Within GGA-PBE, Bi-IV (space group #64) (shear strain of +1.8% between the [010] and [100] directions) is found to have a mean distance to the nearest neighbour of 3.312 Å, a shortest distance from Bi to its first shell of neighbours of 3.292 Å and a longest distance from Bi to its first shell of neighbours of 3.833 Å.